DFT results

Q: What does r2SCAN give for Si: the Si(001) surface with 2 N, 1 O and 1 H added, and 1 Si removed, structure a4f394?
A: The net change in energy since the start is -1.83 eV.